With rev-vdW-DF2, we obtain for the reaction Ru(EtCp)(dmpd)* → Ru(CH3C(CH)CHC(CH2)CH3)(EtCp)* + H* on Ru(0001) precovered with 0.6 (EtCp) per nm² (1.59 nm² cell, dmpd: 2,4-dimethylpentadienyl) (remark: this method missed its lab check on clean surfaces' barriers) an activation barrier from the adsorbed reactant of 0.38 eV and an energy of the transition state less that on the clean surface, both relative to the gas of 0.23 eV.

Calculations on the elementary step MoF4* → MoF3* + F* on Si-terminated MoSi2(10-11) (hexagonal phase) with optB88-vdW//rev-vdW-DF2 (remark: the same calculation in rev-vdW-DF2 missed its lab check; the surface itself rearranges) yield an activation barrier from the adsorbed reactant of 0.39 eV.

Calculations on the surface step CH3C(O)CCCH2(ads) → CH3CCCCH2(ads) + O(ads) on CsCl-structured RuSi(110) with mixed Ru/Si termination with optB88-vdW//rev-vdW-DF2 (remark: the same calculation in rev-vdW-DF2 missed its lab check) yield an activation barrier from the adsorbed reactant of 1.10 eV.

Calculations on the reaction BHOC(CH3)(CHC(CH3)(O))* → BOC(CH3)(CHC(CH3)(O))* + H* on Co(0001) with rev-vdW-DF2 (remark: this method missed its lab check) yield an activation barrier from the adsorbed reactant of 0.33 eV.

With rev-vdW-DF2, we obtain for the reaction dmap* → CH3N(CH3)CH2C(CH3)O* + H* on Ni/Si-terminated NiSi(111) (dmap: 1-dimethylamino-2-propoxide) (remark: this method missed its lab check) an activation barrier from the adsorbed reactant of 1.37 eV.

With rev-vdW-DF2, we obtain for the dissociation of adsorbed HCOOH into adsorbed HCOO and H on CO-precovered Rh(111) (6.0 CO per nm²) (A = 1.01 nm²) (remark: this method missed its lab check on clean surfaces' barriers) an activation barrier from the adsorbed reactant of 0.59 eV and a reverse activation barrier from the separately adsorbed products of 0.98 eV.

With optB88-vdW//rev-vdW-DF2, we obtain for CH2NCCH* → CHCNCH* + H* on Al/Co-terminated CoAl(110) (remark: the same calculation in rev-vdW-DF2 missed its lab check) an activation barrier from the adsorbed reactant of 0.43 eV and an energy of the transition state relative to the gas-phase reactant of -2.78 eV.

With rev-vdW-DF2, we obtain for the reaction cyclo[CCCH2CH2CCCH2CH2]* → cyclo[CCCH2CH2CCCH2CH]* + H* on Ir(211) (remark: this method missed its lab check) an activation barrier from the adsorbed reactant of 0.57 eV.

With RPBE//rev-vdW-DF2, we obtain for the elementary step CHCHCHCHCH* → CHCHCCHCH* + H* over the silicon-terminated (021) facet of C49-phase TiSi2 (axis convention a < c < b) (remark: the barrier may be too low, as DFT didn't follow the whole path) an activation barrier from the adsorbed reactant of 0.38 eV.

Calculations on the reaction CHNH2* → NH2* + CH* on Si-terminated IrSi(011) (axes b < a < c) with r²SCAN+rVV10//rev-vdW-DF2 (remark: the same calculation in rev-vdW-DF2 missed its lab check) yield an activation barrier from the adsorbed reactant of 0.66 eV.

With r²SCAN+rVV10//rev-vdW-DF2, we obtain for the surface reaction CH3CHCH2* → CH3CHCH* + H* on the Si-terminated MnP-type RhSi(011) surface (axes b < a < c) (remark: the same calculation in rev-vdW-DF2 missed its lab check) an activation barrier from the adsorbed reactant of 0.86 eV and an energy of the transition state relative to the gas-phase reactant of -0.24 eV.

Calculations on H atom transfer from adsorbed HCHO to the Al-terminated θ-CuAl2(001) surface, leaving HCO* with optB88-vdW//rev-vdW-DF2 (remark: the same calculation in rev-vdW-DF2 missed its lab check) yield an activation barrier from the adsorbed reactant of 1.53 eV and an energy of the transition state relative to the gas-phase reactant of -1.09 eV.

With optB88-vdW//rev-vdW-DF2, we obtain for splitting of chemisorbed CHCHNH2 into adsorbed CHCHNH and a hydrogen adatom on Si-terminated NiSi2(111) (remark: the same calculation in rev-vdW-DF2 missed its lab check) an activation barrier from the adsorbed reactant of 0.76 eV.

With RPBE//rev-vdW-DF2, we obtain for Al(CH3)2BrCl(ads) → Al(CH3)2Cl(ads) + Br(ads) on Al-terminated γ-TiAl(110) an activation barrier from the adsorbed reactant of 0.64 eV.

With rev-vdW-DF2, we obtain for splitting of chemisorbed SiBrCl2 into adsorbed SiCl2 and a bromine adatom on Si-terminated Mo3Si(110) (remark: this method missed its lab check) an activation barrier from the adsorbed reactant of 0.19 eV.

Calculations on the surface reaction HCOOH_ads → HCOO_ads + H_ads on Mo(110) with 5.3 × 10¹⁴ cm⁻² of preadsorbed Br (A = 1.12 nm²) with rev-vdW-DF2 (remark: this method missed its lab check on clean surfaces' barriers; the layer rearranges into a higher form than its reference, and a lower one may exist) yield an activation barrier from the adsorbed reactant of 0.47 eV, a reverse activation barrier from the separately adsorbed products of 1.55 eV and an energy of the transition state less that on the clean surface, both relative to the gas of 0.52 eV.

With optB88-vdW//rev-vdW-DF2, we obtain for the surface reaction NH3* → NH2* + H* on the Ni-terminated δ-Ni2Si(100) surface (axes b < a < c) (remark: the same calculation in rev-vdW-DF2 missed its lab check) an activation barrier from the adsorbed reactant of 1.50 eV and an energy of the transition state relative to the gas-phase reactant of 0.29 eV.

Calculations on the CF2C(O)CC(CF)O* fragmentation step giving CF2C(O)CCO* + CF* on an Cu(111) slab with optB88-vdW//rev-vdW-DF2 (remark: the same calculation in rev-vdW-DF2 missed its lab check) yield an activation barrier from the adsorbed reactant of 0.95 eV.

With optB88-vdW//rev-vdW-DF2, we obtain for the reaction CNH2* → CNH* + H* on Al-terminated RuAl(100) (remark: the same calculation in rev-vdW-DF2 missed its lab check) an activation barrier from the adsorbed reactant of 0.86 eV.

Calculations on the dissociation of adsorbed Ta(CO)2 into adsorbed Ta(CO) and CO on the Al-terminated Al3Ta(110) surface with rev-vdW-DF2 (remark: this method missed its lab check) yield an activation barrier from the adsorbed reactant of 1.43 eV.

With optB88-vdW//rev-vdW-DF2, we obtain for the reaction Nb(CH3)Cl* → NbCl* + CH3* on Si-terminated NbSi2(10-12) (remark: the same calculation in rev-vdW-DF2 missed its lab check) an activation barrier from the adsorbed reactant of 0.53 eV.

With rev-vdW-DF2, we obtain for SiI(ads) → I(ads) + Si(ads) on CoSi(100) (Co/Si termination) (remark: this method missed its lab check) an activation barrier from the adsorbed reactant of 0.19 eV.

With r²SCAN+rVV10//rev-vdW-DF2, we obtain for SiH2N(CH3)2* → SiHN(CH3)2* + H* on Si-terminated TiSi(210) (b < c < a) (remark: the same calculation in rev-vdW-DF2 missed its lab check) an activation barrier from the adsorbed reactant of 0.34 eV.

Calculations on the reaction cyclo[C(CCH3)CHCHCHCH]* → cyclo[C(CCH3)CCHCHCH]* + H* on Si-terminated CoSi2(111) with optB88-vdW//rev-vdW-DF2 (remark: the same calculation in rev-vdW-DF2 missed its lab check) yield an activation barrier from the adsorbed reactant of 0.50 eV.